First-principles data

Q: What does DFT-PBE give for the (100) surface plane of YFe₂B₂ [I4/mmm] (7.2 Å thick film)?
A: The mean distance to the nearest neighbour is 2.080 Å, the distance between the film's outermost nuclei is 5.160 Å and the shortest distance between two atoms is 1.769 Å.

Q: What does DFT-PBEsol give for the (110) surface plane of CaF2-type nickel disilicide (5.7 Å thick film)?
A: The mean distance to the nearest neighbour is 2.316 Å, the distance between the film's outermost nuclei is 3.928 Å and the shortest distance between two atoms is 2.291 Å.

Q: What does DFT-PBE give for a film with its surfaces parallel to the (010) planes of rhodium silicide (RhSi) (≈9 Å thick, Rh → Co substitution at the outermost Rh sites)?
A: The mean distance to the nearest neighbour is 2.330 Å, the height between the outermost atoms is 7.419 Å and the distance from a replaced site to the nearest atom of the rest of the film is 2.188 Å.

Task: estimate the DFT-PBE result for the (11-20) surface of GaAl3N3P [P3m1] (4.9 Å film).
Answer: mean distance to the nearest neighbour 1.914 Å, distance between the film's outermost nuclei 4.479 Å and shortest distance between two atoms 1.802 Å

Q: What does DFT-PBE give for the (100) surface plane of Sr₂HfTiO₆ [I4/m] (5.7 Å thick film)?
A: The mean distance to the nearest neighbour is 2.026 Å, the distance between the film's outermost nuclei is 4.790 Å and the shortest distance between two atoms is 1.776 Å.

Q: What does DFT-PBEsol give for the (100) surface of HfTiO4 [I-4m2] (7.8 Å film)?
A: The mean distance to the nearest neighbour is 1.904 Å, the distance between the film's outermost nuclei is 6.620 Å and the shortest distance between two atoms is 1.760 Å.

Task: estimate the DFT-PBEsol result for the (001) surface plane of PdSeS [P2₁/c] (11.6 Å thick film).
Answer: mean distance to the nearest neighbour 2.274 Å, distance between the film's outermost nuclei 10.60 Å and shortest distance between two atoms 2.068 Å

Task: estimate the DFT-PBEsol result for a film with its surfaces parallel to the (0001) planes of tellurium (Te) (≈12 Å thick, Te → S substitution at the outermost Te sites).
Answer: mean distance to the nearest neighbour 2.867 Å, height between the outermost atoms 8.662 Å and distance from a replaced site to the nearest atom of the rest of the film 2.775 Å

Q: What does DFT-PBE give for a film with its surfaces parallel to the (110) planes of LuAuSn (≈7 Å thick, Au → Zn substitution at the outermost Au sites)?
A: The mean distance to the nearest neighbour is 2.839 Å, the height between the outermost atoms is 4.932 Å and the distance from a replaced site to the nearest atom of the rest of the film is 2.816 Å.

Q: What does PBE+D3(BJ) give for a freestanding sheet of 3R-indium monoselenide (thickness of 3 layers)?
A: The mean distance to the nearest neighbour is 2.660 Å, the height between the outermost atoms is 21.98 Å and the mean spacing of the layers is 8.302 Å.

Q: What does DFT-PBEsol give for the (001) surface of C54 TiSi2 [Fddd] (12.8 Å film)?
A: The mean distance to the nearest neighbour is 2.506 Å, the distance between the film's outermost nuclei is 10.64 Å and the shortest distance between two atoms is 2.483 Å.

Q: What does DFT-PBEsol give for the (112̄0) surface plane of NiCu [P6̄m2] (4.9 Å thick film)?
A: The mean distance to the nearest neighbour is 2.381 Å, the distance between the film's outermost nuclei is 3.624 Å and the shortest distance between two atoms is 2.348 Å.